First-principles data

Compound, Space group, Functional, Remark, E_form [eV per atom]
Mg2RuPtCu4, "I4/mmm, No. 139", MS2, doubtful: it includes the strain energy of another functional's geometry, -0.09